First-principles data

| Formula | System | Method | Remark | Result |
|---|---|---|---|---|
| hexagonal GaN | B-for-Ga substitution adjacent to a vacancy on the Ga sublattice, charge -1, spin 1, about C1 symmetry, nucleus: Ga with 4 N at 1.92 to 1.96 Å, 5.26 Å from the atom with the most spin | PBEsol on HSE06 geometries | the isotropic part lacks core polarization | gallium-69 contact hyperfine constant -38.2 MHz; anisotropic part (A∥ − a$_{iso}$)/2 of the ⁶⁹Ga hyperfine interaction 0.66 MHz |
| gas-phase dissociation SnMeCl → SnCl + CH3 | - | CCSD(T)//ωB97X-D3(BJ) | not checked against measurements | bond dissociation energy D_0 2.37 eV |
| dissociation of adsorbed CH$_{2}$N into adsorbed CH$_{2}$ and N on the Al/Sc-terminated Al$_{3}$Sc(111) surface | - | rev-vdW-DF2 | not checked against measurements | energy change of the surface reaction, each species adsorbed on its own -0.75 eV |
| EtSH adsorbed on Si0.5Ge0.5(100)-(2×1), with one Cl on each dimer atom | coverage 0.82 per nm², intact | ωB97M-V//r2SCAN+rVV10 | not checked against measurements; one random arrangement of the alloy | E$_{slab}$+ads − E$_{slab}$ − E$_{ads}$,free -0.27 eV |